DFT results

According to r2SCAN meta-GGA, S substituting for O (next to 1 Hf, 1 Ti and 1 Zr) in Hf2ZrTiO8 (space group C222) (1 in 32) (remark: doubtful: it includes the strain energy of another functional's geometry) has a substitution energy E_sub of 4.21 eV.
According to r2SCAN+D3(BJ), a substitutional tantalum impurity at the hafnium site (site 3 of 4) in Hf4S2Se3Te3 (space group P3m1) (substituted fraction x = 1/12) (remark: doubtful) has a D(E) averaged from about 0.4 eV below to about 0.4 eV above EF of 0.191 states/eV per atom.